Calculations on cubic BN (F-43m) with Ge on 3.12% of the N sites (2.7×10²¹ cm⁻³) (periodic array of neutral dopants, at the undoped r2SCAN lattice, site symmetry 3m, no spin-orbit coupling) with HSE06 on r2SCAN geometries (remark: not checked against measurements; another form is close in energy, and other methods may prefer it) yield a theoretical mean energy of the second-lowest minority-spin Ge p level in the gap (above the valence band edge) of 3.75 eV, a theoretical bottom of the second-lowest minority-spin Ge p level in the gap (above the valence band edge) of 3.59 eV, a theoretical top of the second-lowest minority-spin Ge p level in the gap (above the valence band edge) of 4.04 eV, a filling of the second-lowest minority-spin Ge p level in the gap of 0.0 % and a share on Ge of the second-lowest minority-spin Ge p level in the gap of 36 %.